A15 Ti3Ir [Pm-3n], Al substituting for Ti, 1 in 24 by hybrid DFT (HSE06) => electronic DOS in a window of about ±0.4 eV centered on the Fermi energy 0.774 states/eV per atom
Au2Pd3Sn2 [C2/m] by DFT (PBEsol) => electronic DOS in a window of about ±0.4 eV centered on the Fermi energy 0.352 states/eV per atom
tetragonal Mo2WTa [P4/mmm], neutral W vacancy defect, 32 atoms/cell by DFT (PBEsol) => electronic DOS in a window of about ±0.4 eV centered on the Fermi energy 0.657 states/eV per atom
tetragonal Ni2PtMn [P4/mmm], neutral Mn-on-Pt antisite, 32 atoms/cell by DFT (PBEsol) => electronic DOS in a window of about ±0.4 eV centered on the Fermi energy 1.101 states/eV per atom, spin polarization near the Fermi level 23.71 %, total magnetization of the cell 39.66 μ_B, highest spin magnetic moment among all atomic sites 3.303 μ_B
Mn3Co3Ni4 [P4mm], Au substituting for Ni (site 4 of 4), 12.5% Au by DFT (PBEsol) => electronic DOS in a window of about ±0.4 eV centered on the Fermi energy 1.404 states/eV per atom, spin polarization near the Fermi level -0.09 %, total magnetization of the cell 21.5 μ_B, highest spin magnetic moment among all atomic sites 1.801 μ_B
tetragonal Al2CuO4 [I41/amd] by SCAN+rVV10 => electronic DOS in a window of about ±0.4 eV centered on the Fermi energy 0.424 states/eV per atom, spin polarization near the Fermi level -97.22 %, highest spin magnetic moment among all atomic sites 0.672 μ_B
orthorhombic Ni4Zr3Si4 [Immm] by DFT (PBEsol) => electronic DOS in a window of about ±0.4 eV centered on the Fermi energy 0.414 states/eV per atom
tetragonal Zn3Au4Sc [P4/mmm] by r²SCAN+SOC => electronic DOS in a window of about ±0.4 eV centered on the Fermi energy 0.345 states/eV per atom
tetragonal Ni6TiGe [P4/mmm], neutral Ge-on-Ti antisite, 32 atoms/cell by DFT (LDA) => electronic DOS in a window of about ±0.4 eV centered on the Fermi energy 0.662 states/eV per atom
α-WC, Fe-on-W substitution, 1 in every 18 substituted by hybrid DFT (HSE06) (remark: doubtful: the average over energy may be far from the value at the Fermi level itself, and can even change the other way) => electronic DOS in a window of about ±0.4 eV centered on the Fermi energy 0.096 states/eV per atom
tetragonal Ga2Fe4Mn2C [P4/mmm] by DFT (r2SCAN) => electronic DOS in a window of about ±0.4 eV centered on the Fermi energy 0.549 states/eV per atom, spin polarization near the Fermi level -30.03 %, highest spin magnetic moment among all atomic sites 3.087 μ_B
rhombohedral AuPd3Ca2 [R-3m], neutral Ca-on-Au antisite, 24 atoms/cell by LAK => electronic DOS in a window of about ±0.4 eV centered on the Fermi energy 0.382 states/eV per atom
tetragonal Cu3SbSe4 [I-42m], Ta-on-Sb substitution, 1 in every 4 substituted by DFT (r2SCAN) => electronic DOS in a window of about ±0.4 eV centered on the Fermi energy 0.317 states/eV per atom
Hf3Ti5Si8 [Pm] by BEEF-vdW => electronic DOS in a window of about ±0.4 eV centered on the Fermi energy 0.384 states/eV per atom
tetragonal Ni2YbB2C [I4/mmm], Fe-on-Ni substitution, Fe doping level: 10% by hybrid DFT (HSE06) => electronic DOS in a window of about ±0.4 eV centered on the Fermi energy 0.296 states/eV per atom
orthorhombic GaCo3Hf3 [Cmcm], Si-on-Ga substitution, 1 in every 6 substituted by BEEF-vdW => electronic DOS in a window of about ±0.4 eV centered on the Fermi energy 0.854 states/eV per atom
trigonal MoTi2HfN4 [P-3m1], neutral N vacancy defect (next to 3 Mo and 3 Ti), 32 atoms/cell by rev-vdW-DF2 => electronic DOS in a window of about ±0.4 eV centered on the Fermi energy 0.550 states/eV per atom
Ti4Nb2CN5 [C2/m] by DFT (r2SCAN) => electronic DOS in a window of about ±0.4 eV centered on the Fermi energy 0.396 states/eV per atom
CaPdAu [C2/m] by DFT (PBEsol) => electronic DOS in a window of about ±0.4 eV centered on the Fermi energy 0.360 states/eV per atom
WC-type RuB, Zn-on-Ru substitution, Zn doping level: 5.56% by BEEF-vdW => electronic DOS in a window of about ±0.4 eV centered on the Fermi energy 0.344 states/eV per atom
monoclinic Mo2Ti2NbS10 [Cm] by r²SCAN+D3(BJ) => electronic DOS in a window of about ±0.4 eV centered on the Fermi energy 0.469 states/eV per atom
orthorhombic ZnTi3N [Cmcm], C-on-N substitution, 1 in every 6 substituted by DFT (LDA) => electronic DOS in a window of about ±0.4 eV centered on the Fermi energy 0.744 states/eV per atom
monoclinic Cu3Ni2Y2 [C2/m], neutral Cu-on-Ni antisite, 28 atoms/cell by DFT (PBEsol) => electronic DOS in a window of about ±0.4 eV centered on the Fermi energy 0.598 states/eV per atom
trigonal Ti6O [P-31c], C-on-O substitution, 1 in every 6 substituted by r²SCAN+D3(BJ) => electronic DOS in a window of about ±0.4 eV centered on the Fermi energy 0.709 states/eV per atom
orthorhombic NiPdPtFe5 [Pmm2] by DFT (r2SCAN) => electronic DOS in a window of about ±0.4 eV centered on the Fermi energy 0.654 states/eV per atom, spin polarization near the Fermi level -62.44 %, highest spin magnetic moment among all atomic sites 3.148 μ_B
CaPdAl2Si [Fmm2] by hybrid DFT (HSE06) => electronic DOS in a window of about ±0.4 eV centered on the Fermi energy 0.198 states/eV per atom
tetragonal Pt3PdSr2Sb4 [P-4m2], neutral Sb-on-Sr antisite, 30 atoms/cell by hybrid DFT (HSE06) => electronic DOS in a window of about ±0.4 eV centered on the Fermi energy 0.367 states/eV per atom
rhombohedral Ga3ZnZr2 [R-3m], Ti-on-Zr substitution, 1 in every 8 substituted by DFT (PBEsol) => electronic DOS in a window of about ±0.4 eV centered on the Fermi energy 0.480 states/eV per atom
IrIn3 [Cmcm], neutral In vacancy (3-fold site), 24-atom cell by optB88-vdW => electronic DOS in a window of about ±0.4 eV centered on the Fermi energy 0.428 states/eV per atom
monoclinic Sn3GeSi2 [Cm] by hybrid DFT (HSE06) => electronic DOS in a window of about ±0.4 eV centered on the Fermi energy 0.029 states/eV per atom
tetragonal Sr6Sb3O2 [I4/mmm] by DFT (PBEsol) => electronic DOS in a window of about ±0.4 eV centered on the Fermi energy 0.550 states/eV per atom, Hill shear modulus 21.23 GPa, isotropic Young's modulus in the Voigt–Reuss–Hill (VRH) scheme 54.71 GPa, C11 65.30 GPa, C12 38.80 GPa, C13 25.73 GPa
Hf2Zr2MoC5 [R3m], neutral C vacancy (site 4 of 5), 30-atom cell by r²SCAN+D3(BJ)-ATM => electronic DOS in a window of about ±0.4 eV centered on the Fermi energy 0.222 states/eV per atom